DFT results

Q: What does HSE06 + SOC give for Zr2SeS3 [C2/m]?
A: The intrinsic electron or hole concentration at 600 K is 4.4e+14 per cm³ and the intrinsic electron or hole concentration at 900 K is 5.8e+16 per cm³.

Q: What does DFT-r2SCAN give for C15 CaPt2?
A: The electron-phonon coupling parameter λ_ep is 0.50, the partial λ of the lowest three phonon branches relative to λ_tot is 23 %, the superconducting transition temperature is 0.82 K, the T_c (anisotropic) is 0.92 K, the critical temperature T_c estimated with McMillan's equation is 0.90 K and the superconducting transition temperature from the Allen–Dynes formula is 0.92 K.